r²SCAN gives Ca₃Pt (space group No. 63) (species: H2O O2) an energy release (−ΔE) on reactive uptake of H₂O of 5.95 eV per molecule, a H₂O uptake by weight in the first reaction step of 1.4 %, an energy release (−ΔE) on reactive uptake of O₂ of 12.87 eV per molecule and an O₂ uptake by weight in the first reaction step of 2.5 %. r²SCAN gives CsSb(BO3)2 (space group R-3c) (species: H2O) an energy release (−ΔE) on reactive uptake of H₂O of 0.89 eV per molecule and a H₂O uptake by weight in the first reaction step of 2.4 %.